LDA run on PbTiC2 [P3m1, No. 156] (remark: doubtful: it includes the strain energy of another functional's geometry) finished: formation energy = 0.72 eV/atom
optB88-vdW run on tantalum disilicide [Pnma, No. 62] (remark: doubtful: it includes the strain energy of another functional's geometry) finished: formation energy = -0.27 eV/atom [experimental value: TaSi2 (hexagonal, P6222): formation enthalpy = -119.2 kJ/mol]
r2SCAN+SOC run on Mg3Cu4In [I4/mmm] finished: formation energy = -0.08 eV/atom
r2SCAN run on HfPd3Si5 [Imm2] finished: formation energy = -0.27 eV/atom
r2SCAN-L run on Co2AgRu4 [Imm2] (remark: doubtful: it includes the strain energy of another functional's geometry) finished: formation energy = 0.31 eV/atom
MACE-MPA-0 (machine-learned potential) run on Zr3B2 [P4/mbm, No. 127] finished: formation energy = -0.46 eV/atom
PBEsol run on Ca3BaLiB3N6 [R-3m, No. 166] finished: formation energy = -1.21 eV/atom
WC run on Pd2PtFeMn2 [P4mm, No. 99] (remark: not the ground state; doubtful: it includes the strain energy of another functional's geometry) finished: formation energy = -0.08 eV/atom